an interstitial O2 molecule in amorphous In-Zn oxide (In:Zn = 2:1), at a site beside a void where it rests at charge 0 as a triplet O2 molecule, with O bonded to no metal, and O bonded to no metal by DD-PBE0 (remark: a learned potential made the glass; not checked against measurements, and a related check on crystals missed; one site in one model) -> transition level ε(0/2-) measured down from the CBM 0.79 eV, transition level ε(0/-) measured down from the CBM 1.09 eV, transition level ε(-/2-) measured down from the CBM 0.49 eV